| formula | space group | system | functional | remark | γ_surf [J/m^2] |
|---|---|---|---|---|---|
| Sn2TaTi3(10-10) surface | No. 164 | slab thickness = 8.1 Å | SevenNet-l3i5 (machine-learned potential) | - | 1.31 |
| Ag3MnF7 | Cm | (010) surface, 3.5 Å film | PBEsol | - | 0.35 |
| MgZr2(10-11) surface | No. 12 | slab thickness = 5.5 Å | EAM (force field) | doubtful | 1.26 |
| Ca2O4Si(001) surface | No. 15 | slab thickness = 8.9 Å | r²SCAN | - | 0.81 |
| B3IrNb(001) surface | No. 63 | slab thickness = 6.3 Å | r²SCAN | - | 2.58 |
| IrPdSi2(010) surface | No. 26 | slab thickness = 12.1 Å | HSE06 | doubtful: it includes the strain energy of another functional's geometry | 1.95 |
| Be2MgSe3(010) surface | No. 9 | slab thickness = 5.8 Å | LDA | doubtful: it includes the strain energy of another functional's geometry | 0.77 |
| Cs3FH2(001) surface | No. 71 | slab thickness = 13.0 Å | PET-MAD-S 1.6+D3(BJ) (machine-learned potential) | - | 0.30 |
| Ga2LaNiRh(100) surface | No. 129 | slab thickness = 4.3 Å | HISS | doubtful: it includes the strain energy of another functional's geometry | 1.24 |
| Ag2Se(001) surface | No. 62 | slab thickness = 13.8 Å | HSE06 | doubtful: it includes the strain energy of another functional's geometry | 0.30 |
| NaCl-type AsNp(001) surface | - | slab thickness = 11.4 Å | PBEsol | - | 1.05 |
| Al2In2PSb3(010) surface | No. 8 | slab thickness = 8.7 Å | LDA | doubtful: it includes the strain energy of another functional's geometry | 0.62 |
| O2Zr3(10-11) surface | No. 167 | slab thickness = 11.5 Å | MS-PBEl | doubtful: it includes the strain energy of another functional's geometry | 1.60 |
| Br2LiRb(100) surface | No. 71 | slab thickness = 10.7 Å | MACE-MPA-0+D3(BJ) (machine-learned potential) | - | 0.36 |
| Al5PtRh4(110) surface | No. 123 | slab thickness = 4.2 Å | WC | doubtful: it includes the strain energy of another functional's geometry | 2.16 |
| NNb2Zr(100) surface | No. 129 | slab thickness = 8.2 Å | r²SCAN+SOC | - | 2.42 |
| CuRh2W(100) surface | No. 139 | slab thickness = 9.6 Å | PBEsol | - | 2.97 |
| SrAgBiSe3 | P21/m | (010) surface, 4.2 Å film | PBEsol | - | 0.45 |
| NbRu5Si4(101) surface | No. 123 | slab thickness = 8.6 Å | TM | doubtful: it includes the strain energy of another functional's geometry | 3.29 |
| In6LaNi4(100) surface | No. 121 | slab thickness = 10.0 Å | PET-OMat-S (machine-learned potential) | - | 1.16 |
| BaRh2Si2(010) surface | No. 14 | slab thickness = 6.6 Å | PET-OMAD-S (machine-learned potential) | - | 1.27 |
| NbSn2(001) surface | No. 139 | slab thickness = 13.9 Å | HSE06 | doubtful: it includes the strain energy of another functional's geometry | 1.14 |
| La2MgO6V(11-20) surface | No. 148 | slab thickness = 5.5 Å | HSE06 | - | 0.91 |
| LaCoGe2 | Cmcm | (001) surface, 8.4 Å film | HSE06 | doubtful: it includes the strain energy of another functional's geometry | 1.29 |
| Ag2Au7(10-10) surface | No. 162 | slab thickness = 8.6 Å | SevenNet-l3i5 (machine-learned potential) | - | 0.97 |
| AlFe3(0001) surface | No. 194 | slab thickness = 10.3 Å | HSE06 | doubtful: it includes the strain energy of another functional's geometry | 1.88 |
| TiVSn | I4/mmm | (001) surface, 7.1 Å film | LDA | doubtful: it includes the strain energy of another functional's geometry | 0.98 |
| Ni8SnAs2 | P-1 | (100) surface, 4.1 Å film | PBEsol | - | 1.61 |
| BaLa4 | I4/mmm | (101) surface, 7.3 Å film | r²SCAN | - | 0.68 |
| Pb2HgF6 | Immm | (100) surface, 8.2 Å film | PBEsol | - | 0.24 |
| Cd2HgSSe2(010) surface | No. 36 | slab thickness = 11.0 Å | PBEsol | - | 0.27 |
| O4PtSn(110) surface | No. 109 | slab thickness = 11.6 Å | SCAN+rVV10 | doubtful: it includes the strain energy of another functional's geometry | 1.98 |